Simulation summary

Q: What does PBEsol+D3(BJ) give for MgZnSe2 (P3m1, no. 156) (-0.8% biaxial strain in the (0001) plane)?
A: The calculated lowest direct band-gap energy E_dir is 1.843 eV.